DFT results

formula, system, functional, remark, result
regular Si atom (as a self-trapping site) near the interface of SiO2 on Si(001) (model 3), "3.4 Å into the amorphous SiO2 from interface 2, at a site bonded to 4 O, Fermi level at the VBM of Si", hybrid DFT (HSE06), one site in one model; not checked against measurements, formation energy from the neutral site as built (charge 0) 0.00 eV
regular Ga atom (as a self-trapping site) near the interface of amorphous SiO2 on amorphous InGaZnO4, "2.0 Å into the amorphous InGaZnO4 from interface 1, at a site bonded to 4 O, Fermi level at the VBM of amorphous InGaZnO4", DFT (r2SCAN), one site in one model; not checked against measurements, formation energy from the neutral site as built (charge 0) 0.00 eV
regular near-interface Ge-Ge bond in a nitrided-GeO2/Ge(001) stack, "0.1 Å into the amorphous GeO2 from interface 2, at a site bonded to 3 Ge + 1 O, Fermi level at the VBM of Ge", hybrid DFT (HSE06), one site in one model; not converged with the cell's size; not checked against measurements, formation energy from the neutral site as built (charge -1) 2.02 eV